crystal  space group  case  functional  remark  total magnetic moment per atom [μB/atom]
CuPt$_{6}$Co$_{5}$  -  (010)-cut slab, thickness ≈ 11 Å, indexed as {110} in the underlying tetragonal cell, Ir substituted for the outermost Co  r2SCAN  doubtful  0.67
Rh$_{6}$Fe$_{2}$B(111)  Fm$\bar{3}$m  13.4 Å thick film  r2SCAN  -  1.01
Zn$_{3}$Pd$_{2}$Ti(110)  P4mm  6.7 Å thick film  PBEsol  -  0.00
VPdAu  I4mm  (110) surface, 3.9 Å film  HSE06  doubtful  0.95
CoFe$_{2}$Ge(110)  F$\bar{4}$3m  6.0 Å thick film  PBEsol  -  1.43
USbBi  P4/nmm  -  PBEsol  -  0.66
GaPt$_{3}$Fe(010)  C2/c  21.7 Å thick film  TM  -  0.74
Pt3Ag2  -  (0001) film, about 12 Å thick, with Ru for the outermost Pt  rev-vdW-DF2  -  0.42
CaIr2GaSi  -  (100) film, about 8 Å thick (on the ordered crystal's own axes), with Eu for the outermost Ca  HSE06  -  0.71
Fe3Al5  P4/mmm  (110) surface, 4.1 Å film  r2SCAN+SOC  -  0.77
Fe$_{2}$GdB$_{2}$(100)  I4/mmm  5.4 Å thick film  HSE06  -  2.18
Ce$_{2}$S$_{3}$  Pnma  -  PBEsol  -  0.35
AlMnSi(110)  I4mm  6.4 Å thick film  r2SCAN  -  0.71
BaNd2CoO5  Immm  (100) surface, 3.7 Å film  HSE06  -  1.00
Al$_{2}$IrCr(110)  Fm$\bar{3}$m  8.5 Å thick film  LDA  -  0.81
TbHO$_{2}$(010)  P2$_{1}$/m  3.6 Å thick film  GAM  -  1.50
Ni$_{2}$PtCo$_{3}$  -  (100)-cut slab, slab thickness of about 11 Å, indexed in the ordered cell, Ni atoms nearest the surface replaced with Pd  PBEsol  -  1.13
rutile VO2  P42/mnm  (100) surface, 11.3 Å film  r2SCAN+rVV10  -  0.33
WNiO$_{4}$(001)  P2$_{1}$/c  10.0 Å thick film  HSE06  -  0.33
CrBa$_{2}$O$_{3}$F(100)  P4/nmm  3.9 Å thick film  HSE06  -  0.43
ZnCoMn$_{2}$  -  (110)-cut slab, approx. thickness 8 Å, Mg instead of the outermost Zn  PBEsol  -  1.78
Ni$_{5}$Si  C2/m  -  r2SCAN  -  0.26
UKF$_{6}$(11$\bar{2}$0)  R$\bar{3}$  11.5 Å thick film  HSE06  -  0.12
Co5Ag3  Cmmm  -  HISS  -  1.22